DFT results

tetragonal KGaSe2 [I-42d] by r²SCAN+rVV10 → density 3.95 g/cm³, cohesive energy 3.42 eV/atom
hexagonal Lu3H2Te3F [P-6m2] by r²SCAN+rVV10 → density 9.14 g/cm³, cohesive energy 4.71 eV/atom
MnSO4·H2O [C2/c] by r²SCAN+U+rVV10 → density 2.99 g/cm³, energy above competing phases -20 meV/atom [measured: density 2.95 g/cm³ (monoclinic, 298 K)]
ThRh4B4 [P42/nmc] by r2SCAN → density 10.51 g/cm³, energy above competing phases 44 meV/atom, cohesive energy 6.46 eV/atom, states at Fermi level 0.35 per eV per atom
NaAgCl2 [P63mc] by r²SCAN+rVV10 → density 3.94 g/cm³, energy above competing phases 23 meV/atom, cohesive energy 3.12 eV/atom
tetragonal Na2Cu4OSe2 [I4/mmm] by r²SCAN+rVV10 → density 5.42 g/cm³, cohesive energy 3.56 eV/atom, states at Fermi level 0.16 per eV per atom
rhombohedral Ca3FeIrO6 [R-3c] by r2SCAN → density 5.87 g/cm³, energy above competing phases 54 meV/atom, cohesive energy 5.51 eV/atom
hexagonal Ni3Sn by PBE → density 9.41 g/cm³, energy above competing phases -16 meV/atom, cohesive energy 4.53 eV/atom, states at Fermi level 0.55 per eV per atom
monoclinic Sr2BiRuO6 [C2/m] by r2SCAN → density 6.75 g/cm³, energy above competing phases 35 meV/atom, cohesive energy 4.95 eV/atom
Cs2CdTcBr6 [Fm-3m] by r2SCAN → density 4.66 g/cm³, energy above competing phases 129 meV/atom, cohesive energy 2.91 eV/atom
monoclinic Ca2MnSbO6 [P21/c] by r²SCAN+U+rVV10 → density 5.03 g/cm³, energy above competing phases -15 meV/atom
orthorhombic BaMnO2 [Cmce] by r²SCAN+U → density 5.59 g/cm³, energy above competing phases 26 meV/atom
trigonal Na2PdC2 [P-3m1] by r2SCAN → density 3.27 g/cm³, energy above competing phases 20 meV/atom, cohesive energy 4.33 eV/atom
HgZn2Cl6 [C2/m] by r²SCAN+rVV10 → density 4.39 g/cm³, energy above competing phases 54 meV/atom, cohesive energy 2.51 eV/atom
cubic CsMgNbO4 [F-43m] by r2SCAN → density 3.18 g/cm³
monoclinic La2RuVO6 [P21/c] by r2SCAN → density 7.17 g/cm³, energy above competing phases 141 meV/atom, cohesive energy 6.44 eV/atom
Cs2InGaBr6 [Fm-3m] by rev-vdW-DF2 → density 4.36 g/cm³, energy above competing phases 11 meV/atom
monoclinic Cs3FeS5 [C2/m] by r²SCAN+rVV10 → density 3.51 g/cm³, energy above competing phases 35 meV/atom, cohesive energy 3.53 eV/atom
α-quartz GeO2 [P3221] by r²SCAN+rVV10 → density 4.39 g/cm³, cohesive energy 5.05 eV/atom [measured: density 4.228 g/cm³ (hexagonal, α-quartz type), cohesive energy 4.9094 eV per atom (hexagonal, 0 K)]
rhombohedral TlCrO2 [R-3m] by r²SCAN+rVV10 → density 9.25 g/cm³, cohesive energy 4.67 eV/atom, states at Fermi level 0.312 per eV per atom
rock-salt BaO [Fm-3m] by r2SCAN → density 5.98 g/cm³, cohesive energy 5.20 eV/atom [measured: density 5.992 g/cm³, cohesive energy 983 kJ/mol, or 5.09 eV per atom (298.15 K, enthalpy of atomisation at 298 K)]
trigonal YAl2Si2 [P-3m1] by PBE → density 3.28 g/cm³, energy above competing phases 9 meV/atom, cohesive energy 4.42 eV/atom, states at Fermi level 0.33 per eV per atom
tetragonal cerium monosilicide [P4/mmm] by r2SCAN → density 6.09 g/cm³, cohesive energy 4.83 eV/atom, states at Fermi level 0.885 per eV per atom [measured: CeSi (Pnma): density 5.67 g/cm³ (X-ray density)]
cubic ZrBe13 [Fm-3c] by r²SCAN+rVV10 → density 2.78 g/cm³, energy above competing phases -31 meV/atom, cohesive energy 4.25 eV/atom, states at Fermi level 0.19 per eV per atom [measured: density 2.72 g/cm³ (given as specific gravity)]
cubic cesium hexafluoroniobate [Fm-3m] by PBE → density 2.30 g/cm³, energy above competing phases 3 meV/atom, cohesive energy 5.03 eV/atom
tetragonal spinel nickel chromite by r²SCAN+U → density 5.24 g/cm³ [measured: NiCr2O4 (spinel, Fd-3m): density 5.27 g/cm³]
orthorhombic NpFeSi [Pnma] by r2SCAN → density 10.52 g/cm³, energy above competing phases -27 meV/atom, cohesive energy 5.00 eV/atom, states at Fermi level 0.54 per eV per atom
triclinic K3SbS2F4 [P-1] by r2SCAN → density 2.92 g/cm³, energy above competing phases 26 meV/atom, cohesive energy 3.61 eV/atom
orthorhombic Ta2WGeC [Cmcm] by PBE → density 14.39 g/cm³, energy above competing phases 88 meV/atom, cohesive energy 7.56 eV/atom, states at Fermi level 0.54 per eV per atom
Rh9Te [P4/nmm], no spin by PBE → density 10.74 g/cm³, cohesive energy 5.44 eV/atom, states at Fermi level 1.29 per eV per atom
tetragonal Rb2TcNCl5 [I4/mmm] by r²SCAN+rVV10 → density 3.17 g/cm³, energy above competing phases 21 meV/atom, cohesive energy 3.75 eV/atom
monoclinic BaSrFe2O5 [C2] by r²SCAN+rVV10 → density 5.12 g/cm³, cohesive energy 5.50 eV/atom